Calculated properties

DFT (r2SCAN) gives Sr2Pt3CuSb4 in P-4m2 a DOS at E$_F$ of 0.36 per eV per atom.

r²SCAN+rVV10 predicts that C5H9CdClN2S3 in P-1 has a calculated electronic band gap of 4.16 eV.

DFT (r2SCAN) gives Ti$_4$Ru$_5$Sn in No. 123 a main component V$_{zz}$ of the EFG tensor at Sn of -7.25 ×10²¹ V/m² and an EFG asymmetry (Sn) of 0.00.

DFT (r2SCAN) predicts that Sr$_2$YNbO$_6$ in No. 225 has a m$_e$* of 0.75 m₀.

r²SCAN+U gives BaSr$_2$Mn$_2$Si$_4$O$_{14}$ in No. 5 a Si–O nearest-neighbor distance of 1.59 Å, a Mn–O nearest-neighbor distance of 1.86 Å, a Sr–O nearest-neighbor distance of 2.44 Å and a Ba–O nearest-neighbor distance of 2.67 Å.

DFT (r2SCAN) predicts that MoPd$_4$Ag in No. 47 (remark: metallic, and in good metals electrons carry most of the heat) has a Pugh's ductility index (B/G) of 2.54, a P-wave velocity V$_P$ of 4.96 km/s, a v$_t$ of 2.52 km/s, a Debye sound velocity v$_D$ of 2.83 km/s, a Debye temperature T$_D$ of 339 K and a κ$_{ph}$,min of 0.91 W/m-K.

DFT (r2SCAN) gives YRuRhP2 in I-4m2 an enthalpy of formation of -1.15 eV per atom.

DFT (r2SCAN) predicts that the 155Gd Mössbauer spectrum of RbGdFeO3 in P21/m has an isomer shift δ at the Gd site referred to a source embedded in SmPd$_3$ of 0.54 mm/s, a signed quadrupole coupling constant (QCC) of Gd of 8.86 mm/s, a main component V$_{zz}$ of the EFG tensor at Gd of 20.1 ×10²¹ V/m² and an EFG asymmetry (Gd) of 0.98.

DFT (r2SCAN) predicts that Pd$_4$AgAu in No. 13 has a 4d-projected electron count per Pd site in the occupied bands of 9.4, a palladium 4d band centre (filled states only, Fermi level at zero) of -2.05 eV, a 4d-projected electron count per Ag site in the occupied bands of 9.8, a silver 4d band centre (filled states only, Fermi level at zero) of -4.07 eV, a 5d-projected electron count per Au site in the occupied bands of 9.7 and a gold 5d band centre (filled states only, Fermi level at zero) of -3.91 eV.

r²SCAN+rVV10 predicts that C$_{15}$H$_{13}$Br$_2$MnN$_3$ in No. 2 has a mean Mn spin magnetic moment including the spin polarization it induces of 5 Bohr magnetons.

DFT (r2SCAN) predicts that La$_2$PdIn$_8$ in No. 123 has a compression modulus of 61 GPa.

DFT (r2SCAN) gives Pd$_3$Ga in No. 127 a compression modulus of 168 GPa.

r²SCAN+rVV10 predicts that C$_9$H$_8$O in No. 14 has an elastic tensor component C$_{46}$ of -0.5 GPa.

Measurements on InAs (F-43m) find a pressure slope of the gap of 98 meV/GPa and a bulk modulus of 60 GPa (zincblende). r²SCAN+rVV10 predicts that zinc-blende InAs in F-43m has a band gap pressure coefficient of 90.6 meV/GPa, a calculated bandgap volume deformation potential α$_V$ of -5.41 eV, a calculated direct band gap deformation potential ∂E$_g$,dir/∂ln V of -5.41 eV and a modulus of hydrostatic compression of 59.6 GPa.

DFT (r2SCAN) gives CdMgLi2Cl6 in #146 an enthalpy of formation of -1.87 eV per atom.

r²SCAN shifted to the HSE06 gap gives CaMg3Ta2N6 in C2/m a calculated absorption edge offset above E$_g$ of 0.67 eV, a threshold energy for direct absorption of 10 per micrometer of 2.97 eV, an α$_{direct}$ at λ = 589 nm of 0.45 per μm and a photovoltaic efficiency limit of a 0.5 μm film from direct optical transitions of 12.8 %.